First-principles data

At the GGA-PBEsol level, a neutral C interstitial in Nb4AuZnC2 (P-6m2) (32-atom cell) shows a density of states within about 0.4 eV of the Fermi level of 0.428 states/eV per atom.
At the HSE level, the Pt_Ir defect in Ti2Ir2Au (P4/mbm) (substituted fraction x = 1/12) shows a density of states within about 0.4 eV of the Fermi level of 0.425 states/eV per atom.
According to r²SCAN, the neutral V_Be defect (10-fold site) in Be12Ti (C2/m) (26-atom supercell) has a density of states within about 0.4 eV of the Fermi level of 0.207 states/eV per atom.
At the HSE level, InBiO2 (R-3m) (remark: doubtful) shows a density of states within about 0.4 eV of the Fermi level of 0.170 states/eV per atom.
At the MS0 level, the Zn_Fe defect in L10 iron platinum (P4/mmm) (doped with 25% zinc) shows a density of states within about 0.4 eV of the Fermi level of 0.544 states/eV per atom, a spin polarisation near the Fermi level of -43.29 %, a net spin moment of the cell of 10.76 μB and a largest spin moment on one atom of 3.272 μB.
At the DFT-LDA level, the neutral V_Zr defect in Zr3Ti3GaSb2 (P-62m) (27-atom supercell) shows a density of states within about 0.4 eV of the Fermi level of 0.819 states/eV per atom.
At the SOGGA level, Mo substituting for Ti in Ti2WNi (Fm-3m) (1 in 16) shows a density of states within about 0.4 eV of the Fermi level of 0.719 states/eV per atom.
According to HISS, Sc substituting for Ti in TiPtCu4 (F-43m) (1 in 4) has a density of states within about 0.4 eV of the Fermi level of 0.357 states/eV per atom.
According to HISS, the neutral V_Sn defect in Y10Sn3As3 (P-62m) (32-atom supercell) has a density of states within about 0.4 eV of the Fermi level of 0.589 states/eV per atom.
At the HSE level, Nb4NiPt (P2/m) shows a density of states within about 0.4 eV of the Fermi level of 0.622 states/eV per atom and an energy of mixing from Nb2Pt and Nb2Ni in the Fmmm structure of -11.93 meV/atom.
According to optB88-vdW, the neutral In_Ag defect in Au2AgIn2Sn (P-4m2) (24-atom supercell) (remark: doubtful) has a density of states within about 0.4 eV of the Fermi level of 0.332 states/eV per atom.
According to HSE, the neutral V_Rh defect in Ru5Rh (C2/m) (36-atom supercell) has a density of states within about 0.4 eV of the Fermi level of 0.718 states/eV per atom.
At the r²SCAN level, the Au_Pd defect (site 3 of 5) in Pd2CuSn (Pmmm) (doped with 6.25% gold) shows a density of states within about 0.4 eV of the Fermi level of 0.449 states/eV per atom.
According to GGA-PBEsol, Hf substituting for Al (site 2 of 3) in FeAl6 (Cmcm) (1 in 24) has a density of states within about 0.4 eV of the Fermi level of 0.364 states/eV per atom.
According to HSE, MgCuO2 (Cmme) has a density of states within about 0.4 eV of the Fermi level of 0.190 states/eV per atom.
At the GGA-PBEsol level, RhPtAl2 (P4/mmm) shows a density of states within about 0.4 eV of the Fermi level of 0.300 states/eV per atom, a shear modulus (Hill average) of 95.19 GPa, a Young's modulus (Hill average) of 248.1 GPa, a Poisson's ratio (Hill average) of 0.303, a longitudinal speed of sound in a polycrystal of 5.627 km/s and a transverse speed of sound in a polycrystal of 2.989 km/s.